DFT results

crystal, symmetry, case, method, result
YbGeP2, "P3m1, No. 156", with the lattice vectors of EuGeP2, DFT (PBEsol), average band velocity magnitude at EF 1.939 10⁵ m/s
CuScAsCl, R3m, -, PBE+D3(BJ), average band velocity magnitude at EF 2.906 10⁵ m/s; spin polarisation of the electronic states near the Fermi level 19.47 %; maximum site-projected spin moment 0.254 μB